DFT results

SnGeSi2O8 [P1], +1.2% biaxial strain in the (001) plane by PW91 → mean electron effective mass 0.66 electron masses
NbTa5N6 [P-6, hexagonal], +2.4% uniaxial strain along [11-20] by PET-OMAD-S (machine-learned potential) → energy relative to the unstrained cell 7.497 meV/atom, uniaxial stress, positive in tension 9.060 GPa
zinc-blende gallium phosphide by GW (G₀W₀@PBEsol) → calculated smallest direct gap 2.725 eV [experiment: smallest direct gap 2.88 eV]
NiCoAs2 [P-3m1, trigonal], -1.6% uniaxial strain along [11-20] by PET-MAD-S 1.6 (machine-learned potential) → energy relative to the unstrained cell 1.865 meV/atom, uniaxial stress, positive in tension -2.589 GPa
wurtzite boron nitride by PBEsol → lattice constant a 2.542 Å, lattice constant c 4.204 Å, density 3.502 g/cm³, mean distance to the nearest neighbour 1.560 Å [experiment: a = 2.55, c = 4.215 Å (wurtzite (B4), X-ray powder diffraction), density 3.49 g/cm³ (wurtzite, 296 K)]
Cd5ZnS5Se [P2], +3% uniaxial strain along [001], other dimensions held by r2SCAN → hole mass (harmonic mean over directions) 0.396 m_e, energy relative to the unstrained cell 4.799 meV/atom, uniaxial stress, positive in tension 2.337 GPa
InScYN3 [P3m1, trigonal], +3% biaxial strain in the (0001) plane by PBE → energy relative to the unstrained cell 26.53 meV/atom, mean in-plane stress, positive in tension 10.31 GPa
TaNbO5 [P2/m] by PET-MAD-S 1.6 (machine-learned potential) → volume 14 Å³ per atom
LaMg2Te3F [P-6m2, hexagonal], +0.8% biaxial strain in the (0001) plane by PBEsol → lowest optical phonon at the zone centre (negative if imaginary) 64.41 cm⁻¹, mean electronic relative permittivity 8.682
Mn3CdTe4 [P-3m1, trigonal], no spin by r2SCAN → density of states within about 0.4 eV of the Fermi level 0.668 states/eV per atom
Cu2PbPAs [P4mm], at 8 GPa by LDA → density of states within about 0.2 eV of the Fermi level 0.324 states/eV per atom
ordered Mg0.5Hg0.5Se0.5Te0.5 [Pmm2, orthorhombic], on the lattice of CdHgSeTe by PET-OMat-S (machine-learned potential) → shear modulus (Hill average) 13.81 GPa, Young's modulus (Hill average) 36.13 GPa, Poisson's ratio (Hill average) 0.308, longitudinal speed of sound in a polycrystal 3.048 km/s, transverse speed of sound in a polycrystal 1.606 km/s, elastic Debye temperature 165.9 K
HfZrN2O [Cm], +3% biaxial strain in the (010) plane by LDA → hole mass (harmonic mean over directions) 1.029 m_e
PbSn4Se5 [I4/mmm], +1.6% biaxial strain in the (001) plane by LAK → energy relative to the unstrained cell 5.078 meV/atom, mean in-plane stress, positive in tension 1.621 GPa
ordered Mg0.25Cd0.5Hg0.25Te [Cm, monoclinic] by HSE06@PBE → calculated band gap 1.3 eV
PdCoMo2Si2 [R-3m, rhombohedral] by r2SCAN → calculated band gap 0.0 eV
ReMoS2Se2 [P-6m2, hexagonal], +1% uniaxial strain along [1-100] by PBE+D3(BJ) → density of states within about 0.2 eV of the Fermi level 0.416 states/eV per atom, energy relative to the unstrained cell 0.856 meV/atom, uniaxial stress, positive in tension 1.608 GPa
MoSnLi2O6 [R-3, rhombohedral] by PBEsol+U → bulk modulus 135 GPa
NbP2 (niobium diphosphide) [I4/mmm, tetragonal], on the lattice of NbAs2 by vdW-DF → density of states within about 0.2 eV of the Fermi level 0.631 states/eV per atom, mean Fermi velocity 6.255 10⁵ m/s
ordered PbS0.5Se0.5 [Pmm2, orthorhombic], +1% uniaxial strain along [010], other dimensions held by PBE → energy relative to the unstrained cell 0.939 meV/atom, uniaxial stress, positive in tension 1.075 GPa
NbSrO3 [Imma, orthorhombic], at 5 GPa by PBE → density of states within about 0.2 eV of the Fermi level 0.257 states/eV per atom, enthalpy relative to the Pm-3m structure -7.90 meV/atom
Cs2Cd2Cl3I3 [P-4m2] by HSE06 → calculated band gap 1.3 eV
AsSbI6 [R3, rhombohedral] by PET-MAD-S 1.6+D3(BJ) (machine-learned potential) → volume 39 Å³ per atom
InGaAl4N6 [Cm] by PBEsol (remark: doubtful: it includes the strain energy of another functional's geometry) → formation energy -1.2 eV per atom